MACE-MPA-0 (machine-learned potential) predicts that Ni3Pt3Fe2 in P4mm has an incompressibility of 224 GPa. SevenNet-l3i5+D3(BJ) (machine-learned potential) predicts that scandium orthoaluminate in R3c has an incompressibility of 194 GPa. In experiments on ScAlO3 (orthorhombic perovskite, Pnma), the bulk modulus is 232 GPa (298 K). PET-OMat-S (machine-learned potential) predicts that HgCdTe2 in P-4m2 has an incompressibility of 33 GPa. vdW-DF-C09 predicts that MoCaBa2O6 in I4/m has an incompressibility of 123 GPa. PET-OMat-S (machine-learned potential) gives VCuNaN2 in P-4m2 an incompressibility of 78 GPa. MACE-MPA-0 (machine-learned potential) predicts that CoIr in C2/m has an incompressibility of 274 GPa. RPBE predicts that B1 lead sulphide has an incompressibility of 48 GPa. Measurements on it find a bulk modulus of 62 GPa (cubic, 293 K, polycrystal average from single-crystal data). PET-OMAD-S (machine-learned potential) predicts that PbHgTe2 in R-3m has an incompressibility of 45 GPa. GFN1-xTB (tight binding) predicts that GaAlP2 in P3m1 has an incompressibility of 69 GPa. DFT-PBE predicts that zinc-blende HfC in F-43m has an incompressibility of 161 GPa. Experimentally, HfC (Fm-3m) has a bulk modulus of 241 GPa (298 K). rigid-ion Morse (force field) gives cubic barium titanium oxide in Pm-3m (pressure: 4 GPa, initial space group: Imma) an incompressibility of 181 GPa. In the lab, BaTiO3 (cubic perovskite, Pm-3m) at ambient pressure shows a bulk modulus of 200 GPa. SevenNet-0 (machine-learned potential) gives ScYSi2O7 in C2/m (C2 ordering, 67% unlike pairs) an incompressibility of 139 GPa. PET-OMAD-S (machine-learned potential) predicts that zinc-blende ZnSe in F-43m has an incompressibility of 62 GPa. In experiments on it, the bulk modulus is 62 GPa (zincblende, ultrasonic). GFN1-xTB (tight binding) gives Ga3PAs2 in P3m1 (keeping the Al3PAs2 lattice) an incompressibility of 94 GPa. MACE-MPA-0 (machine-learned potential) predicts that Ru2LaKS6 in P4/mmm has an incompressibility of 84 GPa. Stillinger-Weber (force field) gives Hg2ZnTe3 in I-4m2 an incompressibility of 46 GPa.